Simulation summary

With DFT-LDA, we obtain for indium-doped wurtzite GaN (16.7% of cation sites) ((0001) film at -2% biaxial strain, one quasi-random Ga40In8N48 cell) (remark: the same calculation in HSE06 missed its lab check) a calculated E$_g$ (counting any defect levels) of 1.6 eV.
Calculations on Hf$_{0.5}$Zr$_{0.5}$O$_2$ (Pbcn, SG 60) with germanium at 37.5% of cation sites (stress-free, one quasi-random Ge12Hf10Zr10O64 cell) with HSE06 on r2SCAN+rVV10 geometries (remark: not checked against measurements) yield a calculated E$_g$ (counting any defect levels) of 4.8 eV.
Calculations on tetragonal (P42/nmc) ZrO2 with Ni on 6.25% of the cation sites and compensating vacancies on 3.12% of the O sites (stress-free, one quasi-random Zr30Ni2O62 cell) with HSE06 on r2SCAN+rVV10 geometries (remark: not checked against measurements) yield a calculated E$_g$ (counting any defect levels) of 4.9 eV.
With HSE06 on r2SCAN+rVV10 geometries, we obtain for ZrO$_2$:(Ta,N) in the polar Pca2₁ phase, 12.5% cation-site Ta and 6.25% anion-site N (stress-free, one quasi-random Zr28Ta4O60N4 cell, lowest unconstrained path found for polarization reversal in 32 formula units) a calculated E$_g$ (at the transition state) of 4.8 eV.
Calculations on wurtzite Al0.67Sc0.33N with Ga on 8.33% of the cation sites (stress-free, one quasi-random Al28Sc16Ga4N48 cell) with HSE06 hybrid DFT (remark: this method missed its lab check) yield a calculated E$_g$ (counting any defect levels) of 4.6 eV.
Calculations on scandium-doped bulk AlN in the graphite-like hexagonal phase (sheets held planar, 33.3% doping on a cation basis, dopants filling neighboring sheets one by one) (stress-free, Al32Sc16N48 cell) with DFT (PBEsol) (remark: the same calculation in HSE06 missed its lab check) yield a calculated E$_g$ (counting any defect levels) of 2.1 eV.
With HSE06 on r2SCAN+rVV10 geometries, we obtain for non-polar orthorhombic (Pbcn) HfO2 with Ce on 9.38% of the cation sites (stress-free, one quasi-random Hf29Ce3O64 cell) (remark: not checked against measurements) a calculated E$_g$ (counting any defect levels) of 4.1 eV.
With DFT (PBEsol), we obtain for (Sc, Nb) co-doped monoclinic HfO$_2$ (P21/c) with 12.5% Sc and 12.5% Nb on the cation sites (stress-free, one quasi-random Hf24Sc4Nb4O64 cell) (remark: not checked against measurements) a calculated E$_g$ (counting any defect levels) of 2.8 eV.
With DFT-LDA, we obtain for the rock-salt phase of GaN containing 6.25 at.% Ca (cation basis) with a compensating N-site vacancy fraction of 2.08% (stress-free, one quasi-random Ga45Ca3N47 cell) (remark: the same calculation in HSE06 missed its lab check) a calculated E$_g$ (counting any defect levels) of 1.4 eV.
Calculations on a 180° ferroelectric domain wall lying in the (31$\bar{4}$0) plane of wurtzite SiC (an IDB* with a kink every 3½ cells, whose step moves those kinks, at +4% biaxial strain across the polar axis) with HSE06 on r2SCAN+rVV10 geometries (remark: not checked against measurements; small changes of the gap are unreliable) yield a calculated E$_g$ (of a single domain, on the supercell's k-mesh) of 3.1 eV, a calculated E$_g$ (with the walls, on the supercell's k-mesh) of 3.0 eV, a VBM position relative to the single-domain VBM of 0.09 eV and a CBM relative to the single-domain CBM of 0.00 eV.
Calculations on Pr-doped monoclinic HfO$_2$ (P21/c) with Pr on 12.5% of cation sites and charge-compensating vacancies on 3.12% of O sites (stress-free, one quasi-random Hf28Pr4O62 cell) with DFT (PBEsol) (remark: not checked against measurements; 4f levels left out) yield a calculated E$_g$ (counting any defect levels) of 3.7 eV.
With r2SCAN+rVV10, we obtain for Mg and Sn co-doped wurtzite AlN (16.7% and 16.7% of cation sites, respectively) (stress-free, one quasi-random Al32Mg8Sn8N48 cell) (remark: the same calculation in HSE06 missed its lab check) a calculated E$_g$ (counting any defect levels) of 1.9 eV.
With DFT (PBEsol), we obtain for monoclinic (P21/c) Hf0.5Zr0.5O2 with Gd on 3.12% of the cation sites, Ga on 3.12% of the cation sites and compensating vacancies on 1.56% of the O sites (stress-free, one quasi-random Hf15Zr15GdGaO63 cell) (remark: not checked against measurements; 4f levels left out) a calculated E$_g$ (counting any defect levels) of 3.7 eV.
Calculations on wz-AlN with Hf and compensating vacancies on 12.5% and 4.17% of the cation lattice sites, respectively (stress-free, one quasi-random Al40Hf6N48 cell) with r2SCAN+rVV10 (remark: the same calculation in HSE06 missed its lab check) yield a calculated E$_g$ (counting any defect levels) of 3.2 eV.
Calculations on polar orthorhombic (Pca21) HfO2 with Si on 6.25% of the cation sites and uncompensated vacancies on 1.56% of the O sites (stress-free, one quasi-random Hf30Si2O63 cell, uniform polarization reversal with oxygen crossing the cation planes, through Pbcm) with HSE06 on r2SCAN+rVV10 geometries yield a calculated E$_g$ (at the transition state) of 2.4 eV.
With HSE06 on r2SCAN+rVV10 geometries, we obtain for polar o-phase (Pca21) HfO$_2$ containing uncompensated O vacancies at a site concentration of 3.12% (clamped to the polar phase's (111) plane at -2% biaxial strain, in its own lowest orientation, Hf32O62 cell) (remark: not checked against measurements) a calculated E$_g$ (counting any defect levels) of 2.3 eV.
With HSE06 on r2SCAN+rVV10 geometries, we obtain for lutetium-doped wurtzite AlN (8.33% of cation sites) ((0001) film at -1% biaxial strain, one quasi-random Al44Lu4N48 cell, lowest unconstrained path found for polarization reversal in 48 formula units) a calculated E$_g$ (at the transition state) of 4.8 eV.
Calculations on wurtzite Al0.75Sc0.25N with P on 8.33% of the anion sites (stress-free, one quasi-random Al36Sc12P4N44 cell) with HSE06 hybrid DFT (remark: this method missed its lab check) yield a calculated E$_g$ (counting any defect levels) of 2.8 eV.
With HSE06 on r2SCAN+rVV10 geometries, we obtain for Pca21-phase ZrO$_2$ doped with 3.12% Y and 3.12% Ga (cation-site basis) and containing 1.56% compensating O vacancies (O-site basis) (stress-free, one quasi-random Zr30YGaO63 cell) (remark: not checked against measurements) a calculated E$_g$ (counting any defect levels) of 5.1 eV.
Calculations on the 180° ferroelectric domain wall parallel to (100) in the polar orthorhombic (Pca2_1) phase of HfO$_2$ (with the tetragonal pattern reversed and the polar layers shifted by half a cell) with r2SCAN+rVV10 (remark: not checked against measurements) yield a calculated E$_g$ (of a single domain, on the supercell's k-mesh) of 5.0 eV, a calculated E$_g$ (with the walls, on the supercell's k-mesh) of 4.8 eV, a VBM position relative to the single-domain VBM of -0.01 eV and a CBM relative to the single-domain CBM of -0.15 eV.
With DD-PBE0 on r2SCAN+rVV10 geometries, we obtain for the 8-formula-unit CaTiO$_3$ perovskite supercell with 2 La substituted for Ca and 2 Sc for Ti (one quasi-random cell, stress-free, space group P1) (remark: not checked against measurements) a calculated E$_g$ of 3.8 eV.
Calculations on Zn,O-codoped wurtzite Al$_{0.75}$Sc$_{0.25}$N with 4.17% of the cation sites occupied by Zn and 4.17% of the anion sites by O (stress-free, one quasi-random Al34Sc12Zn2N46O2 cell) with r2SCAN meta-GGA (remark: the same calculation in HSE06 missed its lab check) yield a calculated E$_g$ (counting any defect levels) of 3.6 eV.
With DFT-LDA, we obtain for HfO$_2$ (Pbcn, SG 60) with titanium at 6.25% of cation sites (clamped to the polar phase's (001) plane at -2% biaxial strain, in its own lowest orientation, one quasi-random Hf30Ti2O64 cell) (remark: not checked against measurements) a calculated E$_g$ (counting any defect levels) of 3.6 eV.
Calculations on monoclinic (P21/c) ZrO2 with Al on 3.12% of the cation sites, Sc on 3.12% of the cation sites and compensating vacancies on 1.56% of the O sites (stress-free, one quasi-random Zr30AlScO63 cell) with HSE06 hybrid DFT (remark: not checked against measurements) yield a calculated E$_g$ (counting any defect levels) of 5.2 eV.
With HSE06 on r2SCAN+rVV10 geometries, we obtain for perovskite CaTiO$_3$ with 1 Ca substituting for Ti and 1 O vacancy per 8 formula units (lowest arrangement found, stress-free, space group P1) (remark: not checked against measurements) a calculated E$_g$ of 3.8 eV.
Calculations on wurtzite Al0.67Sc0.33N with Ga on 8.33% of the cation sites ((0001) film at -2% biaxial strain, one quasi-random Al28Sc16Ga4N48 cell, lowest unconstrained path found for polarization reversal in 48 formula units) with HSE06 on r2SCAN+rVV10 geometries yield a calculated E$_g$ (at the transition state) of 4.4 eV.
With r2SCAN meta-GGA, we obtain for GaN with 8.33% cation-site Lu doping in the layered-hexagonal (h-BN-type) phase, layers held planar (clamped to the wurtzite phase's (0001) plane at 0% biaxial strain, one quasi-random Ga44Lu4N48 cell) (remark: the same calculation in HSE06 missed its lab check) a calculated E$_g$ (counting any defect levels) of 2.2 eV.
Calculations on the antipolar Pbca phase of Hf$_{0.5}$Zr$_{0.5}$O$_2$ with 12.5% of the cations replaced by La, another 6.25% by Si and 3.12% of the O atoms removed for charge compensation (stress-free, one quasi-random Hf13Zr13La4Si2O62 cell) with HSE06 on r2SCAN+rVV10 geometries (remark: not checked against measurements) yield a calculated E$_g$ (counting any defect levels) of 5.4 eV.
Calculations on the head-to-tail 90° domain wall on (101) in tetragonal PbTiO3 with HSE06 on r2SCAN+rVV10 geometries (remark: not checked against measurements) yield a calculated E$_g$ (of a single domain, on the supercell's k-mesh) of 2.9 eV, a calculated E$_g$ (with the walls, on the supercell's k-mesh) of 3.0 eV, a VBM position relative to the single-domain VBM of -0.01 eV, a CBM relative to the single-domain CBM of 0.03 eV and a size of the potential step across the wall of 0.12 eV.
Calculations on polar orthorhombic (Pca21) ZrO2 with Sr on 3.12% of the cation sites and compensating vacancies on 1.56% of the O sites ((001) film at -3% biaxial strain, one quasi-random Zr31SrO63 cell) with DFT (PBEsol) (remark: not checked against measurements) yield a calculated E$_g$ (counting any defect levels) of 3.6 eV.
With HSE06 on r2SCAN+rVV10 geometries, we obtain for cadmium-doped ZrO$_2$ in the polar Pca2_1 phase, Cd on 6.25% of cation sites with compensating V_O on 3.12% of O sites (stress-free, one quasi-random Zr30Cd2O62 cell, lowest unconstrained path found for polarization reversal in 32 formula units) a calculated E$_g$ (at the transition state) of 4.6 eV.
Calculations on perovskite SrTiO$_3$ with 1 Y_Ti and 1 Nb_Ti substitutions in 8 formula units (lowest arrangement found, stress-free, space group P1) with DD-PBE0 on r2SCAN+rVV10 geometries (remark: not checked against measurements) yield a calculated E$_g$ of 3.8 eV.